DFT-r2SCAN predicts that an In atom (bonded to 5 O at 2.04 to 2.38 Å) in amorphous InGaZnO4 of low density (4.75 g/cm³) (defect-free, quenched sample 2) (remark: such values missed their lab check, which had only other elements; a learned potential made the glass) has a QCC C_Q for In-115 of -188 MHz and an EFG tensor asymmetry of 0.53.
LAK on r2SCAN geometries predicts that an In atom (bonded to 6 O at 2.10 to 2.55 Å) in amorphous In-Ga mixed oxide with a molar In-to-Ga ratio of 1:1 (undefected host, quenched structure no. 1) (remark: such values missed their lab check, which had only other elements; a learned potential made the glass) has a QCC C_Q for In-115 of 237 MHz.
HSE06 on r2SCAN geometries gives an In atom (bonded to 5 O; 2.26 Å from the defect) at an O vacancy holding one H (charge +1; as H on metal; the missing O was bonded to 4 In; nearest metals In at 2.2 Å, In at 2.3 Å, In at 2.5 Å, In at 2.7 Å and Zn at 2.9 Å) in amorphous In-Zn mixed oxide with a molar In-to-Zn ratio of 5:1 (remark: such values missed their lab check, which had only other elements; a learned potential made the glass) a QCC C_Q for In-115 of -208 MHz.
HSE06 on r2SCAN geometries gives an In atom (bonded to 6 O; 2.61 Å from the defect) at interstitial H (charge +1; as a hydroxyl; nearest metals In at 2.6 Å, Ga at 2.6 Å, In at 2.6 Å, Ga at 2.6 Å and In at 2.9 Å) in non-crystalline In–Ga–Zn oxide with [In]:[Ga]:[Zn] = 2:1:1 (remark: such values missed their lab check, which had only other elements; a learned potential made the glass; includes a lasting rearrangement of the glass) a QCC C_Q for In-115 of -113 MHz.
LAK on r2SCAN geometries gives an In atom (bonded to 6 O; 3.73 Å from the defect) at an O vacancy holding one H (charge -1; as H on metal; the missing O was bonded to 2 In and 1 Ga; nearest metals In at 1.7 Å, In at 1.8 Å, In at 2.1 Å, In at 3.0 Å and In at 3.6 Å) in non-crystalline In–Ga–Zn oxide with [In]:[Ga]:[Zn] = 4:1:1 (remark: such values missed their lab check, which had only other elements; a learned potential made the glass; it may ionize in a larger cell; metals trap two of the electrons, and in HSE06 such forms are almost never as stable as charge +1) a QCC C_Q for In-115 of -132 MHz.
r2SCAN with semicore states predicts that an In atom (bonded to 5 O at 2.05 to 2.34 Å) in amorphous In-Ga-Zn oxide (In:Ga:Zn = 3:1:2) (defect-free, quenched sample 5) (remark: such values missed their lab check, which had only other elements; a learned potential made the glass) has a QCC C_Q for In-115 of -146 MHz.
LAK on r2SCAN geometries predicts that an In atom (neighbours O at 2.01, 2.04, 2.22 and 2.51 Å; H at 1.89 Å; nearest metal In at 3.22 Å; 1.89 Å from the defect) at an O vacancy holding one H (charge +1; as H on metal; the missing O was bonded to 2 In and 2 Zn; nearest metals Zn at 2.0 Å, In at 2.2 Å, Zn at 2.2 Å, In at 2.3 Å and Ga at 3.7 Å) in non-crystalline In–Ga–Zn oxide with [In]:[Ga]:[Zn] = 5:1:6 (remark: such values missed their lab check, which had only other elements; a learned potential made the glass) has a QCC C_Q for In-115 of -426 MHz and an EFG tensor asymmetry of 0.21.
HSE06 on r2SCAN geometries gives an In atom (bonded to 5 O at 2.08 to 2.24 Å) in amorphous In-Zn oxide (In:Zn = 1:1) (defect-free, quenched sample 3) (remark: such values missed their lab check, which had only other elements; a learned potential made the glass) a QCC C_Q for In-115 of 312 MHz.
DFT-r2SCAN predicts that an In atom (bonded to 5 O; 3.97 Å from the defect) at interstitial H (charge -1; as a hydroxyl; nearest metals Zn at 2.3 Å, Zn at 2.4 Å, Ga at 2.5 Å, Ga at 2.6 Å and In at 2.6 Å) in amorphous In-Ga-Zn oxide (In:Ga:Zn = 3:1:1) (remark: such values missed their lab check, which had only other elements; a learned potential made the glass; it may ionize in a larger cell; metals trap two of the electrons, and in HSE06 such forms are almost never as stable as charge +1) has a QCC C_Q for In-115 of -105 MHz and an EFG tensor asymmetry of 0.76.
HSE06 on r2SCAN geometries predicts that an In atom (with a share of the trapped electrons; neighbours O at 2.21, 2.22, 2.22 and 2.29 Å; nearest metal Zn at 3.04 Å; 1.96 Å from the defect) at an O vacancy (charge 0; the missing O was bonded to 3 In; nearest metals In at 2.0 Å, In at 2.1 Å, In at 2.3 Å, In at 2.9 Å and Zn at 3.2 Å) in amorphous In-Ga-Zn oxide (In:Ga:Zn = 10:1:1) (remark: such values missed their lab check, which had only other elements; a learned potential made the glass; it may ionize in a larger cell) has a QCC C_Q for In-115 of 175 MHz and an EFG tensor asymmetry of 0.78.
HSE06 on r2SCAN geometries predicts that an In atom (bonded to 6 O; 3.87 Å from the defect) at an O vacancy holding two H (charge +2; as one H on metal and a hydroxyl; the missing O was bonded to 1 Ga and 3 Zn; nearest metals Ga at 1.7 Å, Zn at 2.1 Å, Zn at 2.2 Å, Zn at 2.7 Å and Ga at 3.0 Å) in amorphous In-Ga-Zn oxide (In:Ga:Zn = 1:3:2) (remark: such values missed their lab check, which had only other elements; a learned potential made the glass; includes a lasting rearrangement of the glass) has a QCC C_Q for In-115 of 279 MHz.
DFT-r2SCAN gives an In atom (bonded to 5 O; to 6 O without the defect; 2.77 Å from the defect) at an O vacancy (charge +2; the missing O was bonded to 3 In and 1 Ga; nearest metals In at 2.2 Å, Ga at 2.3 Å, In at 2.3 Å, In at 2.8 Å and Ga at 3.1 Å) in amorphous In-Ga mixed oxide with a molar In-to-Ga ratio of 3:1 (remark: such values missed their lab check, which had only other elements; a learned potential made the glass) a QCC C_Q for In-115 of -213 MHz and an EFG tensor asymmetry of 0.56.
HSE06 on r2SCAN geometries predicts that an In atom (bonded to 6 O; 3.71 Å from the defect) at interstitial H (charge -1; as H on metal; nearest metals In at 1.8 Å, In at 2.0 Å, In at 2.2 Å, In at 3.0 Å and In at 3.4 Å) in In2O3 (amorphous) (remark: such values missed their lab check, which had only other elements; a learned potential made the glass; usually not the lowest form at this charge; includes a lasting rearrangement of the glass) has a QCC C_Q for In-115 of 128 MHz.
DFT-r2SCAN gives an In atom (bonded to 6 O; 2.69 Å from the defect) at interstitial H (charge +1; as a hydroxyl; nearest metals Zn at 2.4 Å, Zn at 2.4 Å, In at 2.7 Å, In at 3.4 Å and Ga at 3.5 Å) in non-crystalline In–Ga–Zn oxide with [In]:[Ga]:[Zn] = 2:2:1 (remark: such values missed their lab check, which had only other elements; a learned potential made the glass; the sign means little, as η is near 1) a QCC C_Q for In-115 of -131 MHz and an EFG tensor asymmetry of 0.90.
DFT-r2SCAN gives an In atom (bonded to 5 O; 2.97 Å from the defect) at an O vacancy (charge +2; the missing O was bonded to 1 In, 1 Ga and 1 Zn; nearest metals Zn at 2.1 Å, Ga at 2.4 Å, In at 2.5 Å, In at 3.0 Å and Zn at 3.0 Å) in non-crystalline In–Ga–Zn oxide with [In]:[Ga]:[Zn] = 4:2:3 (remark: such values missed their lab check, which had only other elements; a learned potential made the glass; the sign means little, as η is near 1) a QCC C_Q for In-115 of 277 MHz and an EFG tensor asymmetry of 0.96.
DFT-r2SCAN predicts that an In atom (bonded to 6 O; 2.82 Å from the defect) at interstitial H (charge -1; as a hydroxyl; nearest metals In at 2.6 Å, In at 2.8 Å, Ga at 2.9 Å, Ga at 3.0 Å and Ga at 3.4 Å) in amorphous In-Ga mixed oxide with a molar In-to-Ga ratio of 1:2 (remark: such values missed their lab check, which had only other elements; a learned potential made the glass; metals trap two of the electrons, and in HSE06 such forms are almost never as stable as charge +1) has a QCC C_Q for In-115 of 167 MHz and an EFG tensor asymmetry of 0.14.
LAK on r2SCAN geometries gives an In atom (neighbours O at 2.10, 2.16, 2.17 and 2.21 Å; H at 1.81 Å; nearest metal In at 3.26 Å; 1.81 Å from the defect) at an O vacancy holding two H (charge 0; as two H on metals; the missing O was bonded to 2 In, 1 Ga and 1 Zn; nearest metals Zn at 1.9 Å, Ga at 2.1 Å, In at 2.5 Å, In at 3.1 Å and In at 3.6 Å) in amorphous In-Ga-Zn oxide (In:Ga:Zn = 3:2:1) (remark: such values missed their lab check, which had only other elements; a learned potential made the glass) a QCC C_Q for In-115 of 357 MHz and an EFG tensor asymmetry of 0.43.
DFT-r2SCAN predicts that an In atom (bonded to 6 O; 3.55 Å from the defect) at an O vacancy (charge 0; the missing O was bonded to 2 In and 1 Ga; nearest metals In at 1.5 Å, In at 1.8 Å, Ga at 1.9 Å, Ga at 3.5 Å and In at 3.6 Å) in amorphous In-Ga mixed oxide with a molar In-to-Ga ratio of 2:1 (remark: such values missed their lab check, which had only other elements; a learned potential made the glass) has a QCC C_Q for In-115 of -188 MHz and an EFG tensor asymmetry of 0.78.
DFT-r2SCAN predicts that an In atom (bonded to 4 O; to 5 O without the defect; 3.18 Å from the defect) at an O vacancy holding two H (charge +2; as one H on metal and a hydroxyl; the missing O was bonded to 1 In and 3 Ga; nearest metals Ga at 1.9 Å, Ga at 2.2 Å, Ga at 2.3 Å, In at 2.5 Å and Ga at 3.6 Å) in amorphous In-Ga mixed oxide with a molar In-to-Ga ratio of 1:5 (remark: such values missed their lab check, which had only other elements; a learned potential made the glass) has a QCC C_Q for In-115 of 156 MHz and an EFG tensor asymmetry of 0.33.